With PET-OMAD-S (machine-learned potential), we obtain for Si5C (space group P3m1) (remark: without LO-TO splitting) a top zone-centre optical mode of 727 cm^-1.
With r²SCAN, we obtain for Ag₂Cu (space group P4/nmm) (remark: without LO-TO splitting) a top zone-centre optical mode of 209 cm^-1.
Calculations on GaAl₃N₃P (space group Amm2) with PET-OMat-S (machine-learned potential) (remark: without LO-TO splitting) yield a top zone-centre optical mode of 584 cm^-1.
With r²SCAN, we obtain for SrSbAsO₆ (space group P312) (remark: without LO-TO splitting) a top zone-centre optical mode of 708 cm^-1.
Calculations on In₃GaAlSb₅ (space group Imm2) with PET-OMAD-S (machine-learned potential) (remark: without LO-TO splitting) yield a top zone-centre optical mode of 308 cm^-1.
Calculations on K2LiAlH6 (space group Fm-3m) (+1.6% biaxial strain in the (001) plane) with GGA-PBEsol (remark: without LO-TO splitting) yield a top zone-centre optical mode of 1463 cm^-1.
Calculations on Ta2Ni2Sn (space group Cmmm) with PET-OMat-S (machine-learned potential) (remark: without LO-TO splitting) yield a top zone-centre optical mode of 284 cm^-1.
Calculations on Ti₄CN₃ (space group Cmmm) with GGA-PBEsol (remark: without LO-TO splitting) yield a top zone-centre optical mode of 694 cm^-1.
With r²SCAN, we obtain for LaLuScAg₃ (space group I4/mmm) (remark: without LO-TO splitting) a top zone-centre optical mode of 181 cm^-1.
Calculations on Li₂MgGa (space group Fm3̄m) with LDA (remark: without LO-TO splitting) yield a top zone-centre optical mode of 374 cm^-1.
With GGA-PBEsol, we obtain for CoNi2Cu (space group P4/mmm) (remark: without LO-TO splitting) a top zone-centre optical mode of 300 cm^-1.
Calculations on Ti₂Bi (space group I4/mmm) (under biaxial strain of +2% in the (100) plane) with PET-OMat-S (machine-learned potential) (remark: without LO-TO splitting) yield a top zone-centre optical mode of 259 cm^-1.
With HSE, we obtain for InB3As2SbP (space group Pm) (remark: without LO-TO splitting) a top zone-centre optical mode of 757 cm^-1.
Calculations on Y₂AsO₂ (space group I4/mmm) with r²SCAN (remark: without LO-TO splitting) yield a top zone-centre optical mode of 570 cm^-1.
With PET-OMat-S (machine-learned potential), we obtain for WNb2C3 (space group Amm2) (remark: without LO-TO splitting) a top zone-centre optical mode of 591 cm^-1.
With GGA-PBEsol, we obtain for AgC₂N₃ (space group Pnma) (remark: without LO-TO splitting) a top zone-centre optical mode of 2337 cm^-1.